DFT results

RPBE predicts that O$_2$ adsorbate on TiN(111) capped with a saturated NH layer in place of the next N layer (molecular adsorbate, areal density 1.08 nm⁻²) (remark: an idealized termination; a bond of the surface opens) has a min. d(O–Ti), adsorbate O to surface Ti of 1.86 Å.